DFT results

HSE06 predicts that the (10-10) surface of Mn2Rh3Sb (P-3m1) (11.3 Å film) has a calculated energy gap of 0.00 eV.
r2SCAN predicts that indium on the zinc site (In_Zn) (6-fold site) in NTi3Zn3 (#227) (1 in every 12 substituted) has a DOS near E_F (about ±0.4 eV) of 0.665 states/eV per atom.
WC predicts that a (110) slab of Cu2GaTi (#225) (8.4 Å thick film) has a DOS near E_F (about ±0.2 eV) of 0.600 states/eV per atom.
HSE06 gives arsenic on the bismuth site (As_Bi) in Al2BaBi2O7 (#155) (1 in every 8 substituted) a substitutional energy of -0.96 eV.
rVV10 predicts that a sheet of S5SeTe2Zr4 (#6) (layer count 2) (remark: doubtful) has a workfunction of 5.27 eV.
PBEsol predicts that neutral hydrogen in an interstitial position (H_i) in Cd4GeO8Sn (#12) (cell size N_atoms = 28) has a calculated HOMO-LUMO energy gap ΔE_HL of 0.000 eV.
optPBE-vdW predicts that a neutral missing mercury atom (v_Hg) (next to 4 Te) in HgSeTe2Zn2 (#156) (36-atom simulation cell, with respect to the elemental phases) (remark: doubtful: it includes the strain energy of another functional's geometry) has a formation energy of 0.21 eV.
r2SCAN gives phosphorus on the sulfur site (P_S) in Al2Cu2STe3 (#5) (1 in every 4 substituted) an a-axis lattice constant of 13.02 Å, a lattice parameter b of 5.836 Å, a cell length c of 5.844 Å, a mean distance between the dopant and its 4 nearest neighbours of 2.281 Å and a change in average atomic volume of 0.161 %.
r2SCAN+SOC gives Ti5Ta3C4 (R3m) (remark: doubtful: the average over energy may be far from the value at the Fermi level itself, and can even change the other way) a DOS near E_F (about ±0.4 eV) of 0.607 states/eV per atom.
LDA (VWN) predicts that a (001) film of RhTa (film thickness ca. 11 Å, {0001} surface in the underlying hexagonal setting) has a DOS near E_F (about ±0.2 eV) of 0.870 states/eV per atom.
HSEsol gives InGa3N2As2 (Cmm2) a DOS near E_F (about ±0.4 eV) of 0.082 states/eV per atom.
MEAM (force field) predicts that the (311) surface of VPt3 (Pm-3m) (5.8 Å film) has a surface energy σ of 2.50 J/m².